compound & case & theory & remark & C_Q(⁷¹Ga) [MHz] \\
\hline
melt-quenched amorphous InGaZnO$_4$ (quench rate 270 K/ps) & Ga atom (bonded to 4 O; 2.26 Å from the defect) at interstitial H (charge -1; as a hydroxyl; nearest metals Ga at 2.3 Å, Ga at 2.3 Å, Zn at 2.4 Å, Zn at 2.5 Å and In at 3.2 Å) & LAK on r2SCAN geometries & such values missed their lab check; a learned potential made the glass; metals trap two of the electrons, and in HSE06 such forms are almost never as stable as charge +1; includes a lasting rearrangement of the glass; the sign means little, as η is near 1 & -17.4 \\